First-principles data

formula, space group, method, formation energy [eV/atom]
triclinic Fe₂Sb₂SeS, P1̄, HSE06, 0.00